crystal  space group  system  functional  remark  result  lab value
antifluorite Na2Se  -  external pressure of 3 GPa  DFT (PBE)  -  hole effective mass mh* harmonically averaged over directions 0.763 m_0  -
NaNCO  R3m  -  SCAN  -  hole effective mass mh* harmonically averaged over directions 2.306 m_0  -
delafossite LaCuO2  R-3m  -  PBE+U  doubtful  hole effective mass mh* harmonically averaged over directions 4.149 m_0  -
In2AlPAs2  I-4m2  -  r2SCAN+D3(BJ)  -  hole effective mass mh* harmonically averaged over directions 0.175 m_0  -
ZnO  -  external pressure of 4 GPa  GLLB-SC  -  hole effective mass mh* harmonically averaged over directions 0.751 m_0  ZnO (wurtzite, P63mc) at ambient pressure: hole mass 0.59 m_e (single value)
rhombohedral KNbO3  R3m  at 2 GPa  optB88-vdW  doubtful  hole effective mass mh* harmonically averaged over directions 1.724 m_0  -
AlBN2  P-4m2  strained +4.5% in shear between [001] and [100]  DFT (PBEsol)  -  hole effective mass mh* harmonically averaged over directions 1.183 m_0; isotropic shear modulus μ (Hill approximation) 180.9 GPa; VRH Young's modulus 442.5 GPa; strain-induced change in total energy 10.26 meV/atom; shear stress 9.079 GPa  -
Rb2Te  Fm-3m  on the lattice of Rb2Se  r2SCAN+D4  doubtful  hole effective mass mh* harmonically averaged over directions 1.884 m_0  -
CdCl2-type CdBr2  R-3m  uniaxial strain ε = +1.5% along [11-20]  DFT-LDA  doubtful  hole effective mass mh* harmonically averaged over directions 1.060 m_0  -
Li2ZrN2  P-3m1  -  r2SCAN meta-GGA  -  hole effective mass mh* harmonically averaged over directions 0.521 m_0  -
cubic LiI  -  -  DFT-LDA  -  hole effective mass mh* harmonically averaged over directions 0.705 m_0  -
rock-salt BaS  Fm-3m  biaxially strained by +1% in the (001) plane, cell otherwise fixed  PW91  -  hole effective mass mh* harmonically averaged over directions 0.605 m_0  -
ordered Cs0.25K0.75Cl  Pm-3m  -  DFT (PBE)  doubtful  hole effective mass mh* harmonically averaged over directions 1.376 m_0  -
rock-salt CaS  Fm-3m  +1.5% biaxial strain in the (001) plane, other dimensions held  DFT (PBE)  -  hole effective mass mh* harmonically averaged over directions 0.512 m_0; strain-induced change in total energy 4.590 meV/atom; mean in-plane normal stress in the tension-positive convention 1.995 GPa  -
BeZnS2  P-4m2  uniaxial strain ε = -1.2% along [100]  DFT (PBEsol)  -  hole effective mass mh* harmonically averaged over directions 0.430 m_0; strain-induced change in total energy 0.988 meV/atom; uniaxial tensile stress (negative in compression) -1.523 GPa  -
chalcopyrite CdGeP2  -  -  DFT (PBEsol)  -  hole effective mass mh* harmonically averaged over directions 0.147 m_0; isotropic shear modulus μ (Hill approximation) 36.96 GPa; VRH Young's modulus 94.95 GPa; elastic stiffness coefficient c11 109.4 GPa; elastic stiffness coefficient c12 55.64 GPa  -